Calculated properties

Crystal & Functional & Remark & Mo-O bond length in the transition state (breaking bond) [angstrom] & ν_imag of the transition state (magnitude, slab frozen) [1/cm] & q_Bader(ads) at the TS [e] & Zero-point vibrational energy correction to the forward reaction barrier [eV] \\
\hline
the reaction MoOCl3* → MoCl3* + O* on Mo(321) & rev-vdW-DF2 & it probably has a faster way to split; a reactant or product has no intact minimum; further bonds break past the saddle & 2.69 & 156 & -2.14 & -0.03 \\